Computed values

Within r²SCAN+rVV10, LaHoPdTe₃ in No. 11 is found to have a reflectance (450 nm) of 40 %, a reflectance (550 nm) of 42 %, a reflectance (633 nm) of 40 % and a reflectance (650 nm) of 39 %.
Within r2SCAN, YZn₄ in No. 139 is found to have a width of hyperbolic range of 0.00 eV and a mean interband ε2 from 800 to 2500 nm of 43.